Computed values

Calculations on Mg on Zn's site in Zn2SnO4 in P4122 (on the 4a site with 6 O neighbours at a mean 2.13 Å) with DD-RSH-CAM (remark: this charge state isn't settled) yield a distance from the Mg atom to its nearest neighbour, O (charge +2) of 1.96 Å, a displacement of the Mg atom from the lattice site (charge +2) of 0.25 Å, a distance from the Mg atom to its nearest neighbour, O (charge +1) of 2.01 Å, a displacement of the Mg atom from the lattice site (charge +1) of 0.11 Å, a distance from the Mg atom to its nearest neighbour, O (charge 0) of 2.05 Å and a displacement of the Mg atom from the lattice site (charge 0) of 0.05 Å. With DD-RSH-CAM, we obtain for a Mg$_{i}$ center in rhombohedral BaTiO$_3$ (remark: this charge state isn't settled) a distance from the Mg atom to its nearest neighbour, O (charge +2) of 1.92 Å and a distance from the Mg atom to its nearest neighbour, O (charge +1) of 1.91 Å.